Calculated properties

[PBE] Zr4Se3S (space group Pm-3m): energy of formation = -1.08 eV/atom